Cu2ZnO3 (Pmmn) by r2SCAN → D(E) averaged from about 0.4 eV below to about 0.4 eV above EF 0.329 states/eV per atom